We ran HSE06 (partly with r²SCAN force constants) + T-matrix and Boltzmann transport on copper incorporated on the zinc sublattice in ZnO (zinc(II) oxide) (charge state +1, 2 unpaired electrons, free-carrier scattering neglected, defect concentration 1 × 10²⁰ cm⁻³, directionally averaged) (remark: the same calculation in r2SCAN missed its lab check on dopants that give free carriers; the defect's scattering is probably a little low; leaves out scattering by the defect's spin or reorientation; the change in the bonds probably reaches beyond the atoms calculated; from a small supercell, whose images affect the defect strongly) and found that its κ$_{L}$ at 200 K is 52.7 W m-1 K-1, its κ$_{L}$ at 400 K is 27.3 W m-1 K-1 and its κ$_{L}$ at 600 K is 18.0 W m-1 K-1.

We ran r²SCAN + T-matrix and Boltzmann transport on manganese incorporated on the silicon sublattice in β-silicon carbide (neutral defect with 3 unpaired electrons, concentration 1 × 10²⁰ cm⁻³) (remark: this method missed its lab check; leaves out scattering by the defect's spin or reorientation; rough, as its electronic state depends on the k-points; rough, as an atom is too loosely held to be harmonic; sensitive to a small gap between the defect's levels) and found that its κ$_{L}$ at 200 K is 76.1 W m-1 K-1, its κ$_{L}$ at 400 K is 73.3 W m-1 K-1 and its κ$_{L}$ at 600 K is 60.8 W m-1 K-1.

We ran PBEsol (partly with r²SCAN force constants) + T-matrix and Boltzmann transport on nitrogen incorporated on the oxygen sublattice in α-gallium(III) oxide (space group R$\bar{3}$c) (charge state +5, off-site N (interstitial–vacancy-like), free-carrier scattering neglected, defect concentration 1×10²⁰ cm⁻³, directionally averaged) (remark: the same calculation in r2SCAN missed its lab check on dopants that give free carriers; the defect's scattering is probably a little low) and found that its κ$_{L}$ at 200 K is 13.6 W m-1 K-1, its κ$_{L}$ at 400 K is 7.73 W m-1 K-1 and its κ$_{L}$ at 600 K is 5.63 W m-1 K-1.

When silicon incorporated on the zinc sublattice in ZnSe (zinc(II) selenide) (1×10²⁰ cm⁻³ of defects in the +2 charge state, neglecting phonon-carrier scattering) is calculated with HSE06 (partly with r²SCAN force constants) + T-matrix and Boltzmann transport (remark: the same calculation in r2SCAN missed its lab check on dopants that give free carriers; the defect's scattering is probably a little low), the κ$_{L}$ at 200 K is 18.4 W m-1 K-1, the κ$_{L}$ at 400 K is 9.72 W m-1 K-1 and the κ$_{L}$ at 600 K is 6.42 W m-1 K-1.